We ran r2SCAN on a Nb substitutional on Ni in L10 NiFe (on 1 of 16 sublattice sites) (remark: doubtful) and found that its net spin moment of the cell is 53.65 μB.

We ran PBEsol on a (10-10)-oriented Hf2Mn3Fe surface (space group P63/mmc, no. 194) (8.3 Å thick) and found that its density of states within about 0.2 eV of the Fermi level is 1.219 states/eV per atom, its spin polarisation near the Fermi level is 5.79 % and its largest spin moment on one atom is 3.068 μB.

We ran r2SCAN+rVV10 on Si substituting for Tl in KTlTe5 (space group Cm) (1 in 4) and found that its substitution energy is 1.8 eV.

When a Sb substitutional on Te (site 2 of 2) in SrAl2Te4 (space group Cccm, no. 66) (on 1 of 24 sublattice sites) is calculated with AM05, the net spin moment of the cell is 1 μB and the largest spin moment on one atom is 0.232 μB.

We ran HSE06 on Zr6In4AlGa (space group I4/mmm, no. 139) and found that its bulk modulus is 104 GPa.

When a (001)-oriented CuSn2 surface (space group Pnma, no. 62) (5.9 Å thick) is calculated with HISS+SOC, the calculated band gap is 0.0 eV.

We ran HSE06 on SrMg4 (space group I4/m, no. 87) (remark: doubtful: it includes the strain energy of another functional's geometry) and found that its formation energy is 0.0 eV per atom.

We ran PBEsol on a (11-20)-oriented Co3AgCu2 surface (space group P3m1, no. 156) (3.8 Å thick) and found that its magnetic moment is 0.9 μB per atom.

When neutral N on the As site (next to 3 Al and 1 In) in InAl2N2As (space group Cm, no. 8) (pure-element reservoirs, 36-atom supercell) is calculated with LDA (remark: doubtful: it includes the strain energy of another functional's geometry), the formation energy is -2.2 eV.

We ran PET-OMat-S (machine-learned potential) on Ta8Ni3Pt (space group P422, no. 89) and found that its bulk modulus is 213 GPa.

We ran MVS on neutral Al on the Fe site in Bi2FeAlO6 (space group R-3, no. 148) (40-atom supercell) (remark: not the ground state) and found that its net spin moment of the cell is 14.99 μB and its largest spin moment on one atom is 4.132 μB.

We ran r2SCAN on CsCaMnCl6 (space group C2, no. 5) and found that its largest spin moment on one atom is 3.761 μB.

When a Hf substitutional on La (8-fold site) in La4CuO7 (space group C2/m, no. 12) (12.5% Hf doping) is calculated with r2SCAN+SOC, the density of states within about 0.4 eV of the Fermi level is 0.100 states/eV per atom.

When a two-dimensional crystal of WMoS3Te (space group Cm, no. 8) (2-layer stack) is calculated with LDA (remark: doubtful), the electron affinity is 5.6 eV.

We ran MACE-MPA-0 (machine-learned potential) on Ag5CuAu2 (space group Pmm2, no. 25) and found that its transverse speed of sound in a polycrystal is 1.482 km/s and its elastic Debye temperature is 192.3 K.

We ran LDA on Sr3MgIn (space group Cmcm, no. 63) and found that its density of states within about 0.2 eV of the Fermi level is 0.737 states/eV per atom.

We ran r2SCAN on an Ag substitutional on Pt (next to 12 Pt) in Pt7Pd (space group Fm-3m, no. 225) (on 1 of 28 sublattice sites) and found that its lattice constant a is 7.876 Å, its mean distance from the doped site to its 12 nearest neighbours is 2.791 Å and its change in volume per atom is 0.319 %.

When the (11-20) surface plane of CaHfO3 (calcium hafnate) (space group R-3, no. 148) (8.3 Å thick) is calculated with PBEsol, the calculated band gap is 3.9 eV.

When the (100) surface of MgAg2SiS4 (space group I-42m) (5.5 Å film) is calculated with LDA, the ionization energy is 6.0 eV.

When a Ga substitutional on Al (site 1 of 2) in Al4Hf2ZrC6 (space group R-3m, no. 166) (on 1 of 16 sublattice sites) is calculated with r2SCAN, the density of states within about 0.4 eV of the Fermi level is 0.118 states/eV per atom.

When the neutral H interstitial in LiSr3Ru2O9 (space group P-3, no. 147) (pure-element reservoirs, 45-atom supercell) is calculated with HSE06 (remark: doubtful: it includes the strain energy of another functional's geometry), the formation energy is -1.6 eV.

We ran PET-OMat-S+D3(BJ) (machine-learned potential) on Hf2Pt2InSb (space group I-42d, no. 122) and found that its lowest optical phonon at the zone centre (negative if imaginary) is 95.05 cm⁻¹.

When Cl substituting for Se in Pd3Se4 (space group I41/amd) (1 in 16) is calculated with PBEsol, the substitution energy is 0.1 eV.

When Nb5Cr4Al (space group P4/mmm, no. 123) is calculated with PBEsol, the bulk modulus is 199 GPa.